At the r2SCAN level, Ta2Se [C2/m] shows a mass per unit volume of 13.20 g/cm³, a decomposition energy (negative if stable) of 47 meV/atom, an atomisation energy per atom of 6.63 eV/atom and a DOS at the Fermi level of 0.50 per eV per atom.

At the r2SCAN+rVV10 level, Hf4SbN4Br2 [R-3m] shows a mass per unit volume of 9.14 g/cm³, a decomposition energy (negative if stable) of 41 meV/atom, an atomisation energy per atom of 6.45 eV/atom and a DOS at the Fermi level of 0.10 per eV per atom.

At the r2SCAN level, Ag2Hg2AsI2Br [P-4m2] shows a mass per unit volume of 6.32 g/cm³, a decomposition energy (negative if stable) of 61 meV/atom and an atomisation energy per atom of 1.91 eV/atom.

According to r2SCAN, Cu2In5O4Cl4 [Pmmn] has a mass per unit volume of 5.04 g/cm³, a decomposition energy (negative if stable) of 58 meV/atom, an atomisation energy per atom of 3.68 eV/atom and a DOS at the Fermi level of 0.10 per eV per atom.

According to r2SCAN, Cu5Be5Zn2 [P4mm] has a mass per unit volume of 6.66 g/cm³, a decomposition energy (negative if stable) of 46 meV/atom, an atomisation energy per atom of 3.53 eV/atom and a DOS at the Fermi level of 0.22 per eV per atom.

According to r2SCAN+rVV10, Mg2PdAgGeSb [R3m] has a mass per unit volume of 6.25 g/cm³, a decomposition energy (negative if stable) of 87 meV/atom, an atomisation energy per atom of 3.35 eV/atom and a DOS at the Fermi level of 0.40 per eV per atom.

At the r2SCAN level, Ti7Ge2N10 [P-3m1] shows a mass per unit volume of 5.31 g/cm³, a decomposition energy (negative if stable) of 37 meV/atom, an atomisation energy per atom of 6.12 eV/atom and a DOS at the Fermi level of 0.30 per eV per atom.

At the r2SCAN level, ordered Hf0.75Zr0.25B [Pm] shows a mass per unit volume of 10.64 g/cm³, an atomisation energy per atom of 6.99 eV/atom and a DOS at the Fermi level of 0.40 per eV per atom.

At the r2SCAN level, Pd3As2Se [P63/mmc] shows a mass per unit volume of 8.52 g/cm³, a decomposition energy (negative if stable) of 75 meV/atom, an atomisation energy per atom of 3.73 eV/atom and a DOS at the Fermi level of 0.61 per eV per atom.

At the r2SCAN+rVV10 level, GeSiS4 [P-4m2] shows a mass per unit volume of 2.94 g/cm³, a decomposition energy (negative if stable) of 47 meV/atom and an atomisation energy per atom of 4.06 eV/atom.

According to r2SCAN, Mg3Sc4O8 [R-3m] has a mass per unit volume of 3.88 g/cm³, a decomposition energy (negative if stable) of 195 meV/atom, an atomisation energy per atom of 6.10 eV/atom and a DOS at the Fermi level of 0.21 per eV per atom.

At the r2SCAN+rVV10 level, Sn2AsTe [R-3m] shows a mass per unit volume of 6.74 g/cm³, a decomposition energy (negative if stable) of 36 meV/atom, an atomisation energy per atom of 3.28 eV/atom and a DOS at the Fermi level of 0.54 per eV per atom.

According to r2SCAN, ScZr2N3 [P-3m1] has a mass per unit volume of 6.30 g/cm³, a decomposition energy (negative if stable) of 12 meV/atom, an atomisation energy per atom of 7.00 eV/atom and a DOS at the Fermi level of 0.26 per eV per atom.

At the r2SCAN+rVV10 level, WSeS [P-3m1] shows a mass per unit volume of 8.43 g/cm³, a decomposition energy (negative if stable) of 13 meV/atom and an atomisation energy per atom of 5.46 eV/atom.

Experimentally, BaSi2 (orthorhombic BaSi2 type, Pnma) has a density of 3.68 g/cm³. According to r2SCAN+rVV10, BaSi2 [I41/amd] has a mass per unit volume of 4.20 g/cm³, a decomposition energy (negative if stable) of 51 meV/atom, an atomisation energy per atom of 4.37 eV/atom and a DOS at the Fermi level of 0.33 per eV per atom.

According to r2SCAN, TaSb2 [C2/m] has a mass per unit volume of 10.33 g/cm³, a decomposition energy (negative if stable) of -55 meV/atom, an atomisation energy per atom of 4.53 eV/atom and a DOS at the Fermi level of 0.11 per eV per atom.